First-principles data

Q: What does r2SCAN+rVV10 give for CdBe4Te5 in No. 115 (temperature: 300)?
A: The c-axis lattice thermal conductivity at 300 K from the Boltzmann transport equation with r2SCAN is 4.02 W m-1 K-1.

Q: What does r2SCAN meta-GGA give for BaCu2O4 in Fmmm (temperature: 300)?
A: The c-axis lattice thermal conductivity at 300 K from the Boltzmann transport equation with r2SCAN is 6.19 W m-1 K-1.

Q: What does r2SCAN meta-GGA give for LaScSi2O4N2 in No. 15 (temperature: 300)?
A: The c-axis lattice thermal conductivity at 300 K from the Boltzmann transport equation with r2SCAN is 9.91 W m-1 K-1.

Task: estimate the r2SCAN meta-GGA result for ZnGaGeN3 in No. 21 (temperature: 300).
Answer: c-axis lattice thermal conductivity at 300 K from the Boltzmann transport equation with r2SCAN 74.90 W m-1 K-1

Task: estimate the r2SCAN meta-GGA result for KMgAlAs2 in No. 10 (temperature: 300).
Answer: c-axis lattice thermal conductivity at 300 K from the Boltzmann transport equation with r2SCAN 2.02 W m-1 K-1

Q: What does r2SCAN meta-GGA give for TiGe3O8 in No. 65 (temperature: 300)?
A: The c-axis lattice thermal conductivity at 300 K from the Boltzmann transport equation with r2SCAN is 29.32 W m-1 K-1.

Task: estimate the r2SCAN meta-GGA result for Li3Nb3MoRu4Ge4 in No. 160 (temperature: 300).
Answer: c-axis lattice thermal conductivity at 300 K from the Boltzmann transport equation with r2SCAN 14.63 W m-1 K-1 and increase in κL from natural abundance to isotopically pure at 300 K in r2SCAN 10.6 %

Q: What does r2SCAN meta-GGA give for Cs4ZnSnSb2Te2 in No. 49 (temperature: 300)?
A: The c-axis lattice thermal conductivity at 300 K from the Boltzmann transport equation with r2SCAN is 0.89 W m-1 K-1.